Crystal; Space group; Method; Remark; Energy of mixing from MgIn2S4 and MgAl2S4 in the Fd-3m structure [meV/atom]
orthorhombic MgAlInS4; Imma; r2SCAN; doubtful: it includes the strain energy of another functional's geometry; 19.16